{"formula": "4H-silicon carbide", "sg": "P63mc", "case": "Pd_Si, 4H polytype, charge +1, spin 1/2, on the hexagonal site of Si, about C3v symmetry, nucleus: Si with 4 C at 1.86 to 1.88 Å, 1.86 Å from the atom with the most spin, mean of 3 alike", "xc": "PBEsol on HSE06 geometries", "remark": "the isotropic part lacks core polarization", "isotropic hyperfine constant a(²⁹Si) [MHz]": 10.8, "b(²⁹Si) (A∥ = a + 2b) [MHz]": -0.20}
{"formula": "silicon", "case": "S_Si-Zn_Si associate, charge +1, spin 1/2, about Cs symmetry, nucleus: Si with 4 Si at 2.35 to 2.37 Å, 2.36 Å from the atom with the most spin, mean of 2 alike", "xc": "DD-PBE0 on HSE06 geometries", "remark": "probably depends on the cell's size; the isotropic part lacks core polarization", "isotropic hyperfine constant a(²⁹Si) [MHz]": -5.43, "b(²⁹Si) (A∥ = a + 2b) [MHz]": -4.72}